We ran DFT (PBEsol) on a Ge dopant on a Si site (GeSi) in HfSn2SiO8 (I-4m2) (1 out of 4) and found that its substitution energy is 3.30 eV. We ran DFT-LDA on a Se dopant on an I site (SeI) (site 3 of 4) in HgI2Cl (P1) (1 out of 16) and found that its net spin magnetisation per cell is 1 Bohr magnetons and its largest on-site spin moment is 0.583 Bohr magnetons. We ran HISS on the (11-20) face of hexagonal C40 titanium disilicide (6.2-Å-thick slab) and found that its calculated bandgap energy is 0.00 eV. When bulk TiSi2 (face-centred orthorhombic, Fddd) is measured, the band gap is 0 eV (a metal, no gap). When the (100) surface of Fe2Pt2Ni3 (C2/m) (12.2 Å film) is calculated with MACE-MPA-0 (machine-learned potential), the specific surface energy is 2.33 J/m². When the (110) face of MgTaRuIr (F-43m) (15.4-Å-thick slab) is calculated with DFT-LDA (remark: doubtful: it includes the strain energy of another functional's geometry), the specific surface energy is 2.95 J/m². We ran MACE-MPA-0 (machine-learned potential) on La4Zn4Al3In (Pm) and found that its average volume per atom is 24.1 Å3/atom. When a neutral Sr-site vacancy (VSr) in SrNi2Sb2 (P4/nmm) (30-atom supercell) is calculated with r2SCAN meta-GGA, the electronic density of states near the Fermi level (within about 0.4 eV) is 0.593 states/eV per atom. When Sn substituting for Ge in Hf3Ti2Ge3 (P63/mcm) (1 in 12) is calculated with vdW-DF2, the electronic density of states near the Fermi level (within about 0.4 eV) is 0.677 states/eV per atom. We ran r2SCAN meta-GGA on Fe8RuSi15 (I4mm) and found that its electronic density of states near the Fermi level (within about 0.4 eV) is 0.365 states/eV per atom. When a film with its surfaces parallel to the (100) planes of SrPt2ZnGe (ca. 9 Å thick, in the ordered crystal's own setting, outermost Pt sites occupied by Ir) is calculated with BEEF-vdW (remark: doubtful), the electronic density of states near the Fermi level (within about 0.2 eV) is 0.406 states/eV per atom. We ran r2SCAN meta-GGA on a neutral F-site vacancy (v(F)) in MnVP2O8F2 (P-1) (28-atom cell, chemical potentials of the pure elements) and found that its formation enthalpy is 3.23 eV. We ran HSE06 hybrid DFT on RhAsS (Pca21) and found that its ΔHf is -0.87 eV per atom. When a neutral Nb-on-Ti antisite (NbTi) (next to 6 Al, 2 Nb and 6 Ti) in Ti3Nb2Al2 (R-3m) (28-atom supercell) is calculated with HSE06 hybrid DFT, the electronic density of states near the Fermi level (within about 0.4 eV) is 0.760 states/eV per atom. We ran DFT (PBEsol) on a neutral Sn-site vacancy (VSn) (9-fold site) in LaIr6Sn4 (P-6m2) (33-atom cell, chemical potentials of the pure elements) and found that its formation enthalpy is 1.52 eV. We ran HSE06 hybrid DFT on neutral Li in an interstitial position (Li(i)) in Ge5Si2C (Cm) (32-atom supercell) and found that its electronic density of states near the Fermi level (within about 0.4 eV) is 0.087 states/eV per atom. We ran HSE06 hybrid DFT on the (001) face of YCoGe2 (Cmcm) (8.2-Å-thick slab) and found that its electronic density of states near the Fermi level (within about 0.2 eV) is 0.394 states/eV per atom. When a neutral Pd-on-Ir antisite (PdIr) in IrPdNi2Si2 (P4mm) (24-atom supercell) is calculated with r2SCAN meta-GGA, the average outward movement of the atoms coordinating the defect site is 0.008 Å and the largest atomic shift in the host crystal is 0.047 Å. When Cl substituting for Te (site 3 of 4) in Cd5ZnTe6 (R3) (1 in 12) is calculated with DFT (PBEsol), the substitution energy is 0.38 eV. When Sc2Cu6Ge (C2/m) is calculated with SevenNet-0 (machine-learned potential) (remark: doubtful: it relaxed to a cell whose proportions differ from the given one's by over 8%), the average volume per atom is 14.6 Å3/atom. When the (11-20) face of PtCoGe (P3m1) (6.1-Å-thick slab) is calculated with HSE06 hybrid DFT, the calculated bandgap energy is 0.00 eV. We ran CAM-B3LYP+SOC on Pb4S3Te (Cm) (remark: doubtful: the k-points may have missed a band edge, or a crossing of bands) and found that its calculated widest DOS gap near the Fermi level EF is 2.646 eV and its calculated gap between the highest occupied and lowest unoccupied levels is 2.646 eV. We ran HSE06 hybrid DFT on the (001) face of V8AlGe2 (C2/m) (5.6-Å-thick slab) (remark: doubtful: it includes the strain energy of another functional's geometry) and found that its specific surface energy is 2.71 J/m². We ran HSE06 hybrid DFT on the (11-20) surface of AgAl6 (R-3m) (7.2 Å film) (remark: doubtful: it includes the strain energy of another functional's geometry) and found that its specific surface energy is 0.97 J/m². When a Ti dopant on a Rh site (TiRh) (12-fold site) in Rh2Al5 (P63/mmc) (1 out of 8) is calculated with DFT (PBEsol), the electronic density of states near the Fermi level (within about 0.4 eV) is 0.337 states/eV per atom.